## interstitial O near the interface of amorphous HfO2 on amorphous SiO2, 3.4 Å into the amorphous HfO2 from interface 2, bonded to 2 O at charge +2, bonded to 4 Hf at charge -2
TASK results
remark: one site in one model; a metastable level in HSE06; the glass itself may hold the carrier; not converged with the cell's size; its depth differs with its charge; the same calculation in HSE06 missed its lab check
transition level above valence band of amorphous HfO2 (+2/+1): 0.41 eV